Simulation summary

| crystal | space group | case | functional | remark | formation enthalpy [eV per atom] |
|---|---|---|---|---|---|
| InW3 | Fm-3m | - | GGA-PBEsol | - | 0.6 |
| TiTaC | P3m1, no. 156 | - | PET-OMat-S (machine-learned potential) | - | -0.6 |
| PbSiPSb | R3m, no. 160 | - | rev-vdW-DF2 | - | 0.1 |
| BiSbSeTe2 | Imm2, no. 44 | - | r2SCAN+D3(BJ) | doubtful: it includes the strain energy of another functional's geometry | 0.0 |
| HfSrC4 | C2/m, no. 12 | - | GGA-PBEsol | - | 0.0 |
| AlB2Sb2P | P3m1 | - | PW91 | doubtful: it includes the strain energy of another functional's geometry | 0.3 |
| Ge7C | P3m1, no. 156 | - | MACE-MPA-0 (machine-learned potential) | - | 0.3 |
| Co3Ru | P-6m2, no. 187 | - | r²SCAN | doubtful: it includes the strain energy of another functional's geometry | 0.1 |
| Pb2SnTiO6 | I4mm | - | GGA-PBE | - | -1.8 |
| BiNb2TaO10 | P-4, no. 81 | - | GGA-PBE | doubtful: it includes the strain energy of another functional's geometry | -2.1 |
| CdPbSSe | Amm2, no. 38 | - | DFT-LDA | - | -0.4 |
| Cd5Hg2S6Te | R3m, no. 160 | - | PET-OMat-S (machine-learned potential) | - | -0.5 |
| Ti3C2Ge | P63/mmc | - | GGA-PBE | - | -0.9 |
| W2GeSiO8 | Cmm2, no. 35 | - | LAK | doubtful: it includes the strain energy of another functional's geometry | -2.1 |
| Ga8Fe4Nd | I4/mmm, no. 139 | - | GGA-PBE | - | -0.3 |
| NiCrAg2O4 | C2/c, no. 15 | - | PBE+U | - | -1.3 |
| NbSe2F | Amm2, no. 38 | - | GGA-PBE | doubtful: it includes the strain energy of another functional's geometry | -1.1 |
| Ge2S3Te | Ima2, no. 46 | - | MACE-MPA-0 (machine-learned potential) | - | -0.1 |
| TaScBa2O6 | P4/mmm, no. 123 | - | GGA-PBE | - | -3.1 |
| TaHf6Si7 | C2/m, no. 12 | - | GGA-PBE | - | -0.5 |
| SnSi3C | C2/m, no. 12 | - | r²SCAN | doubtful: it includes the strain energy of another functional's geometry | 0.5 |
| Hf3Ge2 | P4/mbm, no. 127 | - | rSCAN | doubtful: it includes the strain energy of another functional's geometry | -0.8 |
| Pb2Mn2Ca | I4/mmm, no. 139 | spins ferromagnetic | WC | doubtful: it includes the strain energy of another functional's geometry | 0.2 |
| AlGa7N8 | P3m1, no. 156 | - | PW91 | doubtful: it includes the strain energy of another functional's geometry | -0.5 |
| Sr3ZrHf2O9 | P4/mmm | - | DFT-LDA | - | -3.7 |
| Co3PtRu2Ta2 | C2/m, no. 12 | - | r²SCAN | doubtful: it includes the strain energy of another functional's geometry | -0.2 |
| Ge2Sb2SeTe4 | Cm | - | r2SCAN+rVV10 | - | -0.1 |
| AlSc2InN4 | I-4m2, no. 119 | - | AM05 | - | -1.3 |
| YLa3O6 | Pm, no. 6 | - | vdW-DF | doubtful: it includes the strain energy of another functional's geometry | -3.8 |
| AlGa5P6 | Cm | - | GGA-PBEsol | - | -0.4 |
| WVS4 | Cm, no. 8 | - | optB88-vdW | - | -1.1 |
| AuNaSe | P4/nmm, no. 129 | - | GGA-PBEsol | - | -0.3 |